DFT results

rev-vdW-DF2 gives HCOO adsorbed on Ru(0001) precovered with 1.3 chd per nm² (1.59 nm² cell, chd: 1,3-cyclohexadiene) (remark: the search may have missed a lower arrangement of the layer) a shortest bond from adsorbate O to surface Ru of 2.13 Å, a longest O-C bond length within the adsorbate of 1.27 Å and a C-H bond length within the adsorbate of 1.11 Å.